PBEsol on HSE06 geometries predicts that Cl on O's site next to interstitial F in monoclinic ZrO2 (P21/c) (charge -1, spin 1/2, on the O site with 3 Zr at a mean 2.09 Å, about C1 symmetry, nucleus: Zr with 7 O at 2.06 to 2.28 Å, 3.16 Å from the atom with the most spin) (remark: not checked against measurements) has an e²qQ/h (⁹¹Zr) of -10.6 MHz.
r²SCAN on HSE06 geometries predicts that a F–La defect pair (FO–LaZr) in ordered Hf$_{0.5}$Zr$_{0.5}$O$_2$ (#7) (polar orthorhombic phase, Hf and Zr in alternate (001) planes, charge -1, spin 1/2, on the O site with 1 Hf and 2 Zr at a mean 2.11 Å, about C1 symmetry, nucleus: Zr with 7 O at 2.07 to 2.22 Å, 3.3 Å from the atom with the most spin) (remark: not checked against measurements; this charge is never the stable one; the sign means little, as η is near 1) has an e²qQ/h (⁹¹Zr) of -11.2 MHz.